Simulation summary

formula & symmetry & case & theory & remark & result \\
\hline
Sr2Ni2Ru2Si3Ge & C2 & +0.75% biaxial strain in the (001) plane & DFT (r2SCAN) & - & average DOS within approximately ±0.2 eV of the Fermi level 0.352 states/eV per atom; strain energy 1.170 meV atom⁻¹; mean in-plane stress σ$_{∥}$ (positive = tensile) 1.335 GPa \\
HfTiAl$_{6}$ & No. 187 & - & hybrid DFT (HSE06) & - & average DOS within approximately ±0.2 eV of the Fermi level 0.417 states/eV per atom \\
HfZrNbTe$_{6}$ & No. 156 & -1.6% biaxial strain in the (0001) plane & rVV10 & - & average DOS within approximately ±0.2 eV of the Fermi level 0.498 states/eV per atom; strain energy 3.677 meV atom⁻¹; mean in-plane stress σ$_{∥}$ (positive = tensile) -1.182 GPa \\
TaTiVSi$_{6}$ & No. 42 & - & hybrid DFT (HSE06) & - & average DOS within approximately ±0.2 eV of the Fermi level 0.328 states/eV per atom \\
SrLiCu$_{2}$ & No. 166 & - & r2SCAN+SOC & doubtful & average DOS within approximately ±0.2 eV of the Fermi level 0.339 states/eV per atom \\
Fe2CoNi3 & P2/m & on the lattice of Fe2CoPt3 & DFT (PBEsol) & - & average DOS within approximately ±0.2 eV of the Fermi level 0.982 states/eV per atom; spin polarization P close to the Fermi level -64.99 %; maximum site-projected spin moment 2.926 Bohr magnetons \\
AuCu2Zn & P4/mmm & - & r2SCAN+SOC & - & average DOS within approximately ±0.2 eV of the Fermi level 0.288 states/eV per atom \\
NiSnSb & No. 31 & - & HSE12s & - & average DOS within approximately ±0.2 eV of the Fermi level 0.266 states/eV per atom \\
GaAlNP & No. 17 & - & DFT (PBEsol) & - & average DOS within approximately ±0.2 eV of the Fermi level 0.092 states/eV per atom; Voigt–Reuss–Hill shear modulus 62.98 GPa; E$_{VRH}$ 160.9 GPa; Poisson's ratio ν$_{H}$ in the Hill approximation 0.278; Vickers hardness (empirical model) 9.510 GPa; v$_{L}$ (polycrystal) 7.241 km/s \\
Sn2Ge3 & R-3m & - & MS-B86bl & - & average DOS within approximately ±0.2 eV of the Fermi level 0.080 states/eV per atom \\
Ta$_{2}$WTiC$_{4}$ & No. 38 & - & DFT (r2SCAN) & - & average DOS within approximately ±0.2 eV of the Fermi level 0.396 states/eV per atom \\
HfZr3Pd2 & P4mm & - & hybrid DFT (HSE06) & - & average DOS within approximately ±0.2 eV of the Fermi level 0.531 states/eV per atom; Voigt–Reuss–Hill shear modulus 50.20 GPa; E$_{VRH}$ 133.6 GPa; C$_{11}$ 214.8 GPa; C$_{12}$ 87.23 GPa; C$_{13}$ 111.7 GPa \\
CsCl-type TiCo & - & - & r2SCAN+SOC & - & average DOS within approximately ±0.2 eV of the Fermi level 0.604 states/eV per atom; maximum site-projected spin moment 1.363 Bohr magnetons; max. abs. orbital moment on a single atom 0.039 Bohr magnetons \\
MnAu$_{2}$Ga & No. 225 & +2.4% uniaxial strain along [110], other dimensions held & DFT (LDA) & - & average DOS within approximately ±0.2 eV of the Fermi level 0.450 states/eV per atom; ⟨v$_{F}$⟩ 7.233 10⁵ m/s; spin polarization P close to the Fermi level -18.22 %; maximum site-projected spin moment 3.728 Bohr magnetons \\
Ir$_{2}$CuAl & No. 99 & - & DFT (r2SCAN) & - & average DOS within approximately ±0.2 eV of the Fermi level 0.712 states/eV per atom; ⟨v$_{F}$⟩ 3.703 10⁵ m/s; Drude ħω_p (rms average over x, y and z) 5.093 eV; ab-plane unscreened plasma frequency 5.914 eV; c-axis unscreened plasma energy 2.807 eV; bulk resistivity × MFP, directional mean 9.107 10⁻¹⁶ Ω m² \\
CaAg$_{3}$Al$_{2}$ & No. 65 & - & vdW-DF2 & - & average DOS within approximately ±0.2 eV of the Fermi level 0.378 states/eV per atom \\
Cu3Au-type Pt$_{3}$Cd & - & -0.8% biaxial strain in the (001) plane & r2SCAN+SOC & - & average DOS within approximately ±0.2 eV of the Fermi level 0.872 states/eV per atom; ⟨v$_{F}$⟩ 3.940 10⁵ m/s; strain energy 1.285 meV atom⁻¹; mean in-plane stress σ$_{∥}$ (positive = tensile) -1.656 GPa \\
WMoSi$_{4}$ & No. 123 & - & DFT (r2SCAN) & - & average DOS within approximately ±0.2 eV of the Fermi level 0.070 states/eV per atom; Drude ħω_p (rms average over x, y and z) 2.473 eV; ab-plane unscreened plasma frequency 2.319 eV; c-axis unscreened plasma energy 2.756 eV; bulk resistivity × MFP, directional mean 55.82 10⁻¹⁶ Ω m²; in-plane ρ$_{0}$ × λ (⊥ c) 60.45 10⁻¹⁶ Ω m² \\
La$_{2}$Sc$_{3}$P$_{4}$As & No. 44 & +1.6% biaxial strain in the (010) plane & DFT (r2SCAN) & - & average DOS within approximately ±0.2 eV of the Fermi level 0.075 states/eV per atom; strain energy 7.018 meV atom⁻¹; mean in-plane stress σ$_{∥}$ (positive = tensile) 2.939 GPa \\
Ti$_{3}$BC$_{3}$ & No. 123 & - & BLYP & - & average DOS within approximately ±0.2 eV of the Fermi level 0.300 states/eV per atom \\
BaTiRuAs2 & I-4m2 & - & optB86b-vdW & - & average DOS within approximately ±0.2 eV of the Fermi level 0.542 states/eV per atom \\
Hf3Al2B4 & R32 & - & hybrid DFT (HSE06) & - & average DOS within approximately ±0.2 eV of the Fermi level 0.113 states/eV per atom \\
ZnY$_{2}$ScN & No. 123 & - & optB88-vdW & - & average DOS within approximately ±0.2 eV of the Fermi level 0.765 states/eV per atom \\
BaCaCu$_{2}$P$_{2}$ & No. 164 & - & DFT (LDA) & - & average DOS within approximately ±0.2 eV of the Fermi level 0.180 states/eV per atom \\